At the r2SCAN level, Li2HfS3 [C2/m] shows a distance to the next valence band of 0.00 eV.

At the r2SCAN+rVV10 level, Sr₂ICl₃ [Amm2, no. 38] shows a distance to the next valence band of 0.01 eV.

At the r2SCAN level, BaZnTi2O6 [C2/c] shows a distance to the next valence band of 0.13 eV.

At the r2SCAN level, GeNb(PO₄)₃ [R3c, no. 161] shows a distance to the next valence band of 0.06 eV.

According to r2SCAN+rVV10, Pb₃O₂I₂ [Pnma, no. 62] has a distance to the next valence band of 0.00 eV.

According to r2SCAN, Cs₂SnW₃O₁₂ [C2, no. 5] has a distance to the next valence band of 0.02 eV.

According to r2SCAN, K₂Ru(NO)(NO₂)₂Cl₃ [P2₁/m, no. 11] has a distance to the next valence band of 0.00 eV.

At the r2SCAN+rVV10 level, C14H11CdClN4S [P-1] shows a distance to the next valence band of 0.01 eV.

According to r2SCAN+rVV10, Cd₂TeS [P3m1, no. 156] has a distance to the next valence band of 0.00 eV.

According to r2SCAN, Sr₂GeS₈O₂₈ [P2₁/c, no. 14] has a distance to the next valence band of 0.00 eV.

According to r2SCAN+rVV10, CsTbSiS₄ [P2₁2₁2₁, no. 19] has a distance to the next valence band of 0.00 eV.

According to r2SCAN, La2N2Se [C2/c] has a distance to the next valence band of 0.15 eV.

According to r2SCAN+rVV10, Fr₃H₂F [Immm, no. 71] has a distance to the next valence band of 0.31 eV.

At the r2SCAN level, Na₂Si₂O₅ (disodium disilicate) [Pbcn, no. 60] shows a distance to the next valence band of 0.00 eV.

According to r2SCAN, Sr3Al2HfO8 [P-3m1] has a distance to the next valence band of 0.00 eV.

At the r2SCAN level, Rb₂SnO₂ [P2₁2₁2₁, no. 19] shows a distance to the next valence band of 0.07 eV.

At the r2SCAN+rVV10 level, C10H10ClN3O2S [Cc] shows a distance to the next valence band of 0.01 eV.

According to r2SCAN+rVV10, C₈H₈HoNO₉ [P1̄, no. 2] has a distance to the next valence band of 0.11 eV.

At the r2SCAN+rVV10 level, AgBi₂SbS₆ [R3, no. 146] shows a distance to the next valence band of 0.26 eV.

According to r2SCAN, K₄Ti₂(O₂)₂F₈·H₂O [C2/c, no. 15] has a distance to the next valence band of 0.00 eV.

At the r2SCAN+rVV10 level, HgZnSeS [R3m, no. 160] shows a distance to the next valence band of 0.00 eV.

At the r2SCAN level, SiP₂O₇ (silicon diphosphate) [P2₁/c, no. 14] shows a distance to the next valence band of 0.30 eV.

According to r2SCAN+rVV10, C14H23NO2 [P-1] has a distance to the next valence band of 0.12 eV.

According to r2SCAN+rVV10, Tl2SrTe2 [R-3m] has a distance to the next valence band of 1.06 eV.

At the r2SCAN+rVV10 level, TlYSe₂ [P6₃/mmc, no. 194] shows a distance to the next valence band of 0.85 eV.

According to r2SCAN, KBaB5O9 [P21/c] has a distance to the next valence band of 0.00 eV.

According to r2SCAN, Na₃GaF₆ (sodium hexafluorogallate) [P2₁/c, no. 14] has a distance to the next valence band of 0.00 eV.

According to r2SCAN, monoclinic bismuth sesquioxide has a distance to the next valence band of 0.00 eV.

At the r2SCAN level, CuBSeS [Cc] shows a distance to the next valence band of 0.31 eV.

At the r2SCAN level, SrSF [Cmce, no. 64] shows a distance to the next valence band of 1.19 eV.

According to r2SCAN, RbNa₂GaO₃ [Cmcm, no. 63] has a distance to the next valence band of 0.00 eV.

According to r2SCAN+rVV10, Y₂Te₂S [Ibam, no. 72] has a distance to the next valence band of 0.62 eV.